Simulation summary

- monoclinic Au2SnTe (P21/m, no. 11): r²SCAN+rVV10 imaginary dielectric function ε_2 (interband only) at 3 eV 15, imaginary dielectric function ε_2 (interband only) at 5 eV 6.5
- monoclinic BrIMn (P21/c, no. 14): HSE size of the largest magnetic moment inside any manganese atomic sphere 4.56 μB
- tetragonal Ca2Ge4InPd3 (P-4m2, no. 115): r²SCAN density of states at the Fermi level 0.43 per eV per atom
- trigonal Br4Cl3STi3 (P3, no. 143): HSE calculated smallest direct gap 2.42 eV
- monoclinic MgO6VY2 (C2/m, no. 12): r²SCAN+U m_e* (4° from a*) 4.1 m_e, electron effective mass m_e* along the b direction 6.4 m_e, electron mass 4° off the c-axis 6.6 m_e
- monoclinic AsLa6P2Te3 (C2/m, no. 12): r²SCAN+rVV10 bulk modulus 68 GPa
- tetragonal AuCuPd2 (P4/mmm, no. 123): r²SCAN unscreened Drude plasma frequency ħω_p 6.38 eV, minimum unscreened plasma energy over polarizations 5.87 eV, plasmonic FOM (−Re ε/Im ε) at 633 nm 0.58, solar-weighted absorptance of an optically thick sample 34 %, luminous transmittance T_lum for a 10 nm thin film 30 %, spectral extent of optical hyperbolicity 0.00 eV
- triclinic C13H11CoNO6 (P-1, no. 2): r²SCAN+rVV10 principal component of the electric field gradient at the nitrogen site -6.27 ×10²¹ V/m², electric field gradient asymmetry η at the nitrogen nucleus 0.10, magnitude of e²qQ/h at the N site 3.10 MHz, frequency of the uppermost N NQR line 2.40 MHz, principal component of the electric field gradient at the cobalt site -8.74 ×10²¹ V/m², electric field gradient asymmetry η at the cobalt nucleus 0.23
- Y2HfPd9 (P4/mmm): r²SCAN Y 4d PDOS at E_F (states/eV/Y atom) 0.33, Hf 5d PDOS at E_F (states/eV/Hf atom) 0.40, Pd 4d PDOS at E_F (states/eV/Pd atom) 0.067
- tetragonal cobalt(II) selenide: r²SCAN+rVV10 avg. Bader vol. (Co) 11.8 Å^3, avg. Bader vol. (Se) 24.9 Å^3
- SrMnZrN3 (P21/m): r²SCAN ∂E_g/∂p -62.0 meV/GPa, calculated bandgap volume deformation potential α_V 4.06 eV, calculated logarithmic volume derivative of the minimum direct bandgap 0.64 eV, d ln M/d ln V 0.81, bulk modulus 65.4 GPa
- orthorhombic Mn2O8OsPb (Cmmm, no. 65): HSE size of the largest magnetic moment inside any manganese atomic sphere 3.20 μB, size of the largest magnetic moment inside any osmium atomic sphere 0.35 μB, size of the largest magnetic moment inside any oxygen atomic sphere 0.10 μB
- hexagonal AlC2GaMo4 (P-6m2, no. 187): r²SCAN Mo 4d PDOS at E_F (states/eV/Mo atom) 0.85, Ga 4s PDOS at E_F (states/eV/Ga atom) 0.15, Ga 4p PDOS at E_F (states/eV/Ga atom) 0.17, Al 3p PDOS at E_F (states/eV/Al atom) 0.16, C 2p PDOS at E_F (states/eV/C atom) 0.13
- tetragonal Cr2GeNi9 (P4/mmm, no. 123): r²SCAN mean atomic volume 11.0 Å3/atom
- cubic CaMg2Sr (Fm-3m, no. 225): r²SCAN elastic tensor component C11 31.0 GPa, elastic tensor component C12 19.6 GPa, elastic tensor component C44 23.4 GPa
- rhombohedral Br8Mg3Sn (R-3m, no. 166): r²SCAN+rVV10 minimum magnesium–bromine bond distance d_min 2.69 angstrom, minimum tin–bromine bond distance d_min 2.92 angstrom